DFT results

PBE+D3(BJ) predicts that the (010) facet of CdHg4Se4Te (Imm2) (4.5 Å thick film) has an ionization energy of 5.31 eV.